DFT results

We ran GGA-PBEsol on an atomically thin sheet of GeTe (germanium monotelluride) (in-plane ε_xx = ε_yy = -0.5%) and found that its valence band maximum below the vacuum level is 4.0 eV. We ran HSE on an atomically thin sheet of CrBr₃ (chromium(III) bromide) (in-plane ε_xx = ε_yy = +1.5%) and found that its valence band maximum below the vacuum level is 7.6 eV. When an atomically thin sheet of MoRe₂S₅Se is calculated with WC (remark: doubtful), the valence band maximum below the vacuum level is 4.8 eV. We ran GGA-PBEsol on an atomically thin sheet of WSSe (in-plane ε_xx = ε_yy = -1%) (remark: doubtful) and found that its valence band maximum below the vacuum level is 5.0 eV.